{"formula": "GaAl7N8", "sg": "Cm", "case": "Hf on Al's site, an ordered alloy, on the 4b site with 4 N neighbours at a mean 1.89 Å", "xc": "DD-RSH-CAM", "remark": "a lower state may be missing; this method missed its lab check on levels", "emission width at 300 K (hole capture at charge 0) [eV]": 0.71}
{"formula": "diamond cubic Si", "case": "Cu on a lattice site", "xc": "hybrid DFT (HSE06)", "remark": "this method missed its lab check on levels", "emission width at 300 K (electron capture at charge 0) [eV]": 0.26}
{"formula": "wurtzite BeO", "sg": "P63mc", "case": "Zr on Be's site", "xc": "hybrid DFT (HSE06)", "emission width at 300 K (hole capture at charge +1) [eV]": 0.82}
{"formula": "bixbyite In₂O₃", "case": "Ni atom occupying an In lattice site, at the 8a Wyckoff position with 6 O nearest neighbours, average distance 2.18 Å", "xc": "DD-RSH-CAM", "remark": "this method missed its lab check on levels", "emission width at 300 K (hole capture at charge -1) [eV]": 0.64}
{"formula": "2H-MoSe₂", "sg": "#194", "case": "Re atom occupying a Mo lattice site", "xc": "DD-RSH-CAM", "emission width at 300 K (hole capture at charge 0) [eV]": 0.24}
{"formula": "ordered Hf₀.₅Zr₀.₅O₂", "sg": "#2", "case": "H atom occupying an O lattice site, ordered alloy, host site 2i (neighbors: 1 × Hf, 2 × Zr, 1 × O, ⟨d⟩ = 2.20 Å)", "xc": "hybrid DFT (HSE06)", "remark": "the carriers may be the host's own; a charge may not be stable; this method missed its lab check on levels", "emission width at 300 K (hole capture at charge 0) [eV]": 0.61}
{"formula": "polar orthorhombic ZrO₂", "case": "Ir atom occupying a Zr lattice site", "xc": "hybrid DFT (HSE06)", "emission width at 300 K (electron capture at charge 0) [eV]": 0.66}
{"formula": "zircon (ZrSiO₄)", "case": "H atom occupying an O lattice site", "xc": "DD-RSH-CAM", "remark": "the carriers may be the host's own; this method missed its lab check on levels", "emission width at 300 K (hole capture at charge 0) [eV]": 0.74}
{"formula": "sinoite (Si₂ON₂)", "case": "Zn atom occupying a Si lattice site", "xc": "DD-RSH-CAM", "emission width at 300 K (electron capture at charge -1) [eV]": 0.83}
{"formula": "3C-SiC", "case": "Ca atom occupying a C lattice site", "xc": "hybrid DFT (HSE06)", "remark": "a less sure level", "emission width at 300 K (electron capture at charge +3) [eV]": 0.28}
{"formula": "α-quartz SiO2", "sg": "P3221", "case": "Nb on Si's site", "xc": "hybrid DFT (HSE06)", "remark": "this method missed its lab check on levels", "emission width at 300 K (hole capture at charge 0) [eV]": 0.89}
{"formula": "Si₂CN₄", "sg": "#41", "case": "P atom occupying a C lattice site", "xc": "hybrid DFT (HSE06)", "remark": "this method missed its lab check on levels", "emission width at 300 K (electron capture at charge 0) [eV]": 0.70}
{"formula": "cubic CeO₂", "case": "F atom occupying an O lattice site", "xc": "DD-RSH-CAM", "remark": "this method missed its lab check on levels", "emission width at 300 K (hole capture at charge 0) [eV]": 0.66}
{"formula": "rhombohedral YOF", "sg": "#166", "case": "S atom occupying an O lattice site", "xc": "DD-RSH-CAM", "remark": "a charge may not be stable; the carriers may be the host's own", "emission width at 300 K (hole capture at charge -1) [eV]": 0.70}
{"formula": "2H-AlN", "case": "Li atom occupying an Al lattice site", "xc": "DD-RSH-CAM", "emission width at 300 K (electron capture at charge -1) [eV]": 0.64}
{"formula": "zinc-blende GaP", "sg": "#216", "case": "Hf atom occupying a Ga lattice site", "xc": "hybrid DFT (HSE06)", "remark": "this method missed its lab check on levels", "emission width at 300 K (hole capture at charge 0) [eV]": 0.20}
{"formula": "ZnInGaO₄", "sg": "#160", "case": "Nb atom occupying an In lattice site", "xc": "hybrid DFT (HSE06)", "emission width at 300 K (hole capture at charge +1) [eV]": 0.67}
{"formula": "anatase TiO₂", "sg": "#141", "case": "Er atom occupying a Ti lattice site", "xc": "DD-RSH-CAM", "remark": "this method missed its lab check on levels", "emission width at 300 K (electron capture at charge 0) [eV]": 0.80}
{"formula": "B-Ta₂O₅", "case": "F atom occupying an O lattice site, 8f Wyckoff site, 2 Ta neighbours, mean distance 1.92 Å", "xc": "hybrid DFT (HSE06)", "remark": "this method missed its lab check on levels", "emission width at 300 K (hole capture at charge 0) [eV]": 0.60}
{"formula": "tetragonal BaTiO₃", "case": "Si atom occupying a Ba lattice site", "xc": "hybrid DFT (HSE06)", "remark": "the perfect host is probably unstable at 0 K", "emission width at 300 K (hole capture at charge +1) [eV]": 0.81}
{"formula": "hexagonal La₂O₃", "case": "Ce atom occupying a La lattice site", "xc": "hybrid DFT (HSE06)", "remark": "not checked against measurements", "emission width at 300 K (hole capture at charge 0) [eV]": 0.71}
{"formula": "o-HfO₂", "sg": "#29", "case": "La atom occupying a Hf lattice site", "xc": "hybrid DFT (HSE06)", "remark": "not checked against measurements", "emission width at 300 K (electron capture at charge 0) [eV]": 0.81}
{"formula": "ferroelectric LiNbO₃", "sg": "#161", "case": "Zr atom occupying a Li lattice site", "xc": "hybrid DFT (HSE06)", "emission width at 300 K (hole capture at charge +2) [eV]": 0.55}
{"formula": "alpha-Al2O3", "sg": "R-3c", "case": "N on O's site", "xc": "hybrid DFT (HSE06)", "remark": "not checked against measurements", "emission width at 300 K (electron capture at charge 0) [eV]": 0.89}
{"formula": "α-Ga₂O₃", "case": "Cu interstitial", "xc": "hybrid DFT (HSE06)", "remark": "a lower state may be missing; this method missed its lab check on levels", "emission width at 300 K (hole capture at charge +1) [eV]": 0.76}
{"formula": "rock-salt MgO", "case": "Ba atom occupying a Mg lattice site", "xc": "DD-RSH-CAM", "emission width at 300 K (electron capture at charge +1) [eV]": 0.75}
{"formula": "C-type Y₂O₃", "case": "Ta atom occupying an Y lattice site, 24d site, 6-fold O coordination, mean distance 2.28 Å", "xc": "hybrid DFT (HSE06)", "remark": "a charge may not be stable", "emission width at 300 K (hole capture at charge +1) [eV]": 0.70}
{"formula": "wurtzite CdSe", "case": "Cr atom occupying a Cd lattice site", "xc": "DD-RSH-CAM", "remark": "this method missed its lab check on levels", "emission width at 300 K (electron capture at charge +1) [eV]": 0.36}
{"formula": "2H-MoTe₂", "sg": "#194", "case": "Si atom occupying a Mo lattice site", "xc": "hybrid DFT (HSE06)", "emission width at 300 K (hole capture at charge -1) [eV]": 0.18}
{"formula": "zinc-blende InP", "sg": "#216", "case": "B atom occupying a P lattice site", "xc": "hybrid DFT (HSE06)", "emission width at 300 K (electron capture at charge -1) [eV]": 0.26}
{"formula": "ferroelectric LiTaO₃", "case": "Si atom occupying a Li lattice site", "xc": "DD-RSH-CAM", "emission width at 300 K (hole capture at charge +2) [eV]": 0.60}
{"formula": "HfSiO4", "sg": "I41/amd", "case": "La on Si's site", "xc": "DD-RSH-CAM", "remark": "a charge may not be stable; this method missed its lab check on levels", "emission width at 300 K (electron capture at charge 0) [eV]": 0.96}